monoclinic CaZnBi in C2/m | r²SCAN+rVV10 | field gradient Vzz (Ca) -0.78 ×10²¹ V/m² | field gradient's asymmetry (Ca) 0.54 | quadrupole coupling size (Ca) 0.771 MHz | highest NQR line (Ca) 0.160 MHz | field gradient Vzz (Zn) 5.31 ×10²¹ V/m² | field gradient's asymmetry (Zn) 0.78
Cs4Ag3CaF12 in Im-3m | r2SCAN | field gradient Vzz (Cs) 1.82 ×10²¹ V/m² | field gradient's asymmetry (Cs) 0.23 | quadrupole coupling size (Cs) 0.151 MHz | highest NQR line (Cs) 0.032 MHz | field gradient Vzz (Ag) -10.0 ×10²¹ V/m² | field gradient's asymmetry (Ag) 0.02
cubic SrYIr₄ in F4̄3m | r2SCAN | field gradient Vzz (Sr) 0.00 ×10²¹ V/m² | field gradient Vzz (Y) 0.00 ×10²¹ V/m²
rhombohedral Nd₂Fe₁₇N₃ in R3̄m | r2SCAN | field gradient Vzz (N) -2.32 ×10²¹ V/m² | field gradient's asymmetry (N) 0.02 | quadrupole coupling size (N) 1.15 MHz | highest NQR line (N) 0.866 MHz
monoclinic Cs₂Sn₃Br₈ in C2/m | r²SCAN+rVV10 | field gradient Vzz (Cs) 4.58 ×10²¹ V/m² | field gradient's asymmetry (Cs) 0.90 | quadrupole coupling size (Cs) 0.380 MHz | highest NQR line (Cs) 0.074 MHz
orthorhombic Ti₃SiN in Cmcm | r2SCAN | field gradient Vzz (Si) 2.85 ×10²¹ V/m² | field gradient's asymmetry (Si) 0.50 | field gradient Vzz (N) 0.78 ×10²¹ V/m² | field gradient's asymmetry (N) 0.97 | quadrupole coupling size (N) 0.385 MHz | highest NQR line (N) 0.382 MHz
monoclinic ZrTa₈Nb₂ in C2/m | r2SCAN | field gradient Vzz (Zr) 5.06 ×10²¹ V/m² | field gradient's asymmetry (Zr) 0.09 | quadrupole coupling size (Zr) 21.5 MHz | highest NQR line (Zr) 6.45 MHz | field gradient Vzz (Nb) 1.04 ×10²¹ V/m² | field gradient's asymmetry (Nb) 0.19
orthorhombic Hf₃B₃C in Cmcm | r2SCAN | field gradient Vzz (C) -0.97 ×10²¹ V/m² | field gradient's asymmetry (C) 0.24
monoclinic KNaBeF₄ in P2₁/m | r2SCAN | field gradient Vzz (K) -1.83 ×10²¹ V/m² | field gradient's asymmetry (K) 0.31 | quadrupole coupling size (K) 2.67 MHz | highest NQR line (K) 1.36 MHz | field gradient Vzz (Na) -0.96 ×10²¹ V/m² | field gradient's asymmetry (Na) 0.57
monoclinic LaC₂IO₆ in C2/c | r2SCAN | field gradient Vzz (I) 208 ×10²¹ V/m² | field gradient's asymmetry (I) 0.00 | quadrupole coupling size (I) 3455 MHz | highest NQR line (I) 1037 MHz
hexagonal ZrRuC in P6̄2m | r2SCAN | field gradient Vzz (Zr) -1.42 ×10²¹ V/m² | field gradient's asymmetry (Zr) 0.43 | quadrupole coupling size (Zr) 6.04 MHz | highest NQR line (Zr) 1.75 MHz | field gradient Vzz (Ru) 1.58 ×10²¹ V/m² | field gradient's asymmetry (Ru) 0.57
tetragonal Mg₂Pd₉As in P4/mmm | r2SCAN | field gradient Vzz (Mg) 0.17 ×10²¹ V/m² | field gradient's asymmetry (Mg) 0.00 | quadrupole coupling size (Mg) 0.805 MHz | highest NQR line (Mg) 0.241 MHz | field gradient Vzz (As) 1.10 ×10²¹ V/m² | field gradient's asymmetry (As) 0.00
tetragonal CaNi₂AsP in I4mm | r2SCAN | field gradient Vzz (Ca) -0.53 ×10²¹ V/m² | field gradient's asymmetry (Ca) 0.00 | quadrupole coupling size (Ca) 0.526 MHz | highest NQR line (Ca) 0.113 MHz | field gradient Vzz (Ni) 1.77 ×10²¹ V/m² | field gradient's asymmetry (Ni) 0.03
monoclinic Sc₃AsOS in P2₁/m | r2SCAN | field gradient Vzz (As) 5.68 ×10²¹ V/m² | field gradient's asymmetry (As) 0.30 | quadrupole coupling size (As) 42.7 MHz | highest NQR line (As) 21.7 MHz | field gradient Vzz (O) 0.52 ×10²¹ V/m² | field gradient's asymmetry (O) 0.28
monoclinic Pt₂Sb in C2/m | r2SCAN | field gradient Vzz (Sb) 5.48 ×10²¹ V/m² | field gradient's asymmetry (Sb) 0.10 | quadrupole coupling size (Sb) 71.9 MHz | highest NQR line (Sb) 21.5 MHz
orthorhombic ordered In₀.₅Ga₀.₅Sn₂ in Immm | r2SCAN | field gradient Vzz (In) 3.69 ×10²¹ V/m² | field gradient's asymmetry (In) 0.97 | quadrupole coupling size (In) 68.9 MHz | highest NQR line (In) 10.6 MHz | field gradient Vzz (Ga) -2.54 ×10²¹ V/m² | field gradient's asymmetry (Ga) 0.74
monoclinic CaHPO₄·2H₂O in Cc | r²SCAN+rVV10 | field gradient Vzz (Ca) -1.56 ×10²¹ V/m² | field gradient's asymmetry (Ca) 0.87 | quadrupole coupling size (Ca) 1.54 MHz | highest NQR line (Ca) 0.303 MHz | field gradient Vzz (P) 4.32 ×10²¹ V/m² | field gradient's asymmetry (P) 0.44
tetragonal LaRh₂B₂N in I4/mmm | r2SCAN | field gradient Vzz (B) -0.94 ×10²¹ V/m² | field gradient's asymmetry (B) 0.00 | quadrupole coupling size (B) 0.927 MHz | highest NQR line (B) 0.463 MHz | field gradient Vzz (N) 0.61 ×10²¹ V/m² | field gradient's asymmetry (N) 0.00
hexagonal ScNi₂Ga in P6₃/mmc | r2SCAN | field gradient Vzz (Sc) -2.47 ×10²¹ V/m² | field gradient's asymmetry (Sc) 0.00 | quadrupole coupling size (Sc) 13.2 MHz | highest NQR line (Sc) 2.82 MHz | field gradient Vzz (Ni) -2.31 ×10²¹ V/m² | field gradient's asymmetry (Ni) 0.00
orthorhombic Sc₃IrC₄ in Immm | r2SCAN | field gradient Vzz (C) 1.88 ×10²¹ V/m² | field gradient's asymmetry (C) 0.83
Sr2MnRh4Ge3 in P-4m2 | r2SCAN | field gradient Vzz (Sr) 0.93 ×10²¹ V/m² | field gradient's asymmetry (Sr) 0.81 | quadrupole coupling size (Sr) 6.88 MHz | highest NQR line (Sr) 1.08 MHz | field gradient Vzz (Mn) 2.04 ×10²¹ V/m² | field gradient's asymmetry (Mn) 0.00
orthorhombic Ra(H₂PO₂)₂ in Ccce | r²SCAN+rVV10 | field gradient Vzz (P) -0.64 ×10²¹ V/m² | field gradient's asymmetry (P) 0.56 | field gradient Vzz (O) 7.71 ×10²¹ V/m² | field gradient's asymmetry (O) 0.09 | quadrupole coupling size (O) 4.77 MHz | highest NQR line (O) 1.43 MHz
monoclinic Fe₂VO₃(PO₄) in Cm | r²SCAN+U | field gradient Vzz (P) 2.91 ×10²¹ V/m² | field gradient's asymmetry (P) 0.01
monoclinic CsW(PO₄)₂ in C2/m | r²SCAN+U | field gradient Vzz (Cs) -4.12 ×10²¹ V/m² | field gradient's asymmetry (Cs) 0.99 | quadrupole coupling size (Cs) 0.341 MHz | highest NQR line (Cs) 0.065 MHz | field gradient Vzz (W) -28.1 ×10²¹ V/m² | field gradient's asymmetry (W) 0.40